- ordered BeTe$_{0.25}$S$_{0.75}$ in Pmc2$_{1}$: HSE06 average volume per atom 16.1 A^3/atom
- Sr3VSe5 in Pnma: r2SCAN+D4 average volume per atom 27.8 A^3/atom